Ta$_5$Mn$_4$Fe (space group P4/mmm) was studied in r2SCAN, where its polycrystalline transverse sound velocity equals 2.907 km/s and its Θ$_D$ (elastic) equals 399.5 K.
Mg4Sc6HfZr (space group I4/mmm) was studied in HSE06, where its polycrystalline transverse sound velocity equals 3.215 km/s and its Θ$_D$ (elastic) equals 369.2 K.
CsKMg2SbAs (space group Imm2) was studied in r2SCAN, where its polycrystalline transverse sound velocity equals 1.865 km/s and its Θ$_D$ (elastic) equals 192.7 K.
Within MACE-MPA-0 (machine-learned potential), SrCaPd2O6 (space group Amm2) is found to have a polycrystalline transverse sound velocity of 3.151 km/s and a Θ$_D$ (elastic) of 455.0 K.
CoPdNi4 (space group P4mm) was studied in r2SCAN, where its polycrystalline transverse sound velocity equals 3.088 km/s and its Θ$_D$ (elastic) equals 456.8 K.
ZrMoWO$_8$ (space group Cc) was studied in PET-MAD-S 1.6 (machine-learned potential), where its polycrystalline transverse sound velocity equals 2.723 km/s and its Θ$_D$ (elastic) equals 385.6 K.
Ba$_5$TaNb$_3$O$_{15}$ (space group P3m1) was studied in MACE-MPA-0 (machine-learned potential), where its polycrystalline transverse sound velocity equals 2.857 km/s and its Θ$_D$ (elastic) equals 384.7 K.
Rb$_5$TlCl$_2$Br$_4$ (space group Cm) was studied in PBEsol, where its polycrystalline transverse sound velocity equals 1.398 km/s and its Θ$_D$ (elastic) equals 138.8 K.
Within HSE06, Sr2Ni4Mg3Zn3 (space group Cmmm) is found to have a polycrystalline transverse sound velocity of 2.469 km/s and a Θ$_D$ (elastic) of 309.5 K.
ordered SrSn$_{0.75}$Si$_{0.125}$Ge$_{0.125}$ (space group Fmm2) was studied in MACE-MPA-0 (machine-learned potential), where its polycrystalline transverse sound velocity equals 2.125 km/s and its Θ$_D$ (elastic) equals 218.0 K.
Within r2SCAN, ordered CdSe$_{0.25}$Te$_{0.5}$S$_{0.25}$ (space group Pm) is found to have a polycrystalline transverse sound velocity of 1.650 km/s and a Θ$_D$ (elastic) of 175.9 K.
Within SevenNet-0 (machine-learned potential), Hf$_5$ZrSn$_2$Ge (space group Amm2) is found to have a polycrystalline transverse sound velocity of 1.413 km/s and a Θ$_D$ (elastic) of 171.2 K.
Within SevenNet-l3i5 (machine-learned potential), Ir$_2$P$_3$N (space group P2$_1$) (remark: doubtful: it relaxed to a cell whose proportions differ from the given one's by over 8%) is found to have a polycrystalline transverse sound velocity of 2.458 km/s and a Θ$_D$ (elastic) of 336.9 K.
AgAu5Cu10 (space group Immm) was studied in EAM (force field), where its polycrystalline transverse sound velocity equals 1.380 km/s and its Θ$_D$ (elastic) equals 193.4 K.
Within MACE-MPA-0 (machine-learned potential), Ta$_4$Co$_3$IrGe$_4$ (space group R3m) is found to have a polycrystalline transverse sound velocity of 2.069 km/s and a Θ$_D$ (elastic) of 270.6 K.
Nb$_2$VNi (space group Ama2) was studied in r2SCAN, where its polycrystalline transverse sound velocity equals 3.231 km/s and its Θ$_D$ (elastic) equals 435.8 K.
Ba$_3$La$_3$As$_2$PSe$_3$ (space group Cm) was studied in MACE-MPA-0 (machine-learned potential), where its polycrystalline transverse sound velocity equals 2.400 km/s and its Θ$_D$ (elastic) equals 247.3 K.
RuNi$_3$SiGe (space group Pm) was studied in PET-OMat-S (machine-learned potential), where its polycrystalline transverse sound velocity equals 2.548 km/s and its Θ$_D$ (elastic) equals 371.5 K.
Within PET-OMat-S (machine-learned potential), ordered UMo$_{0.5}$W$_{0.5}$B$_4$ (space group Amm2) is found to have a polycrystalline transverse sound velocity of 4.130 km/s and a Θ$_D$ (elastic) of 620.5 K.
Ti$_2$Co$_3$NiAl$_{10}$ (space group Amm2) was studied in MACE-MPA-0 (machine-learned potential), where its polycrystalline transverse sound velocity equals 4.327 km/s and its Θ$_D$ (elastic) equals 595.1 K.
Sc$_2$Ga$_3$AlN$_6$ (space group Cmmm) was studied in PBEsol, where its polycrystalline transverse sound velocity equals 5.029 km/s and its Θ$_D$ (elastic) equals 770.6 K.
La$_3$Au$_3$AlGa$_5$ (space group Cm) was studied in PET-OMat-S (machine-learned potential), where its polycrystalline transverse sound velocity equals 1.952 km/s and its Θ$_D$ (elastic) equals 230.1 K.
Within PBEsol, Sc$_3$BiS$_6$ (space group P2$_1$/m) is found to have a polycrystalline transverse sound velocity of 2.926 km/s and a Θ$_D$ (elastic) of 357.0 K.
Within MACE-MPA-0 (machine-learned potential), Ca$_3$Sn$_2$PbHg$_3$O$_6$Cl$_6$ (space group Cm) is found to have a polycrystalline transverse sound velocity of 1.691 km/s and a Θ$_D$ (elastic) of 203.7 K.